At the r²SCAN level, K2Ag4Se3 (space group C2/m) shows an elastic constant C11 of 43.8 GPa, an elastic constant C12 of 24.7 GPa, an elastic constant C13 of 22.0 GPa, an elastic constant C22 of 67.1 GPa, an elastic constant C23 of 21.1 GPa and an elastic constant C33 of 52.2 GPa.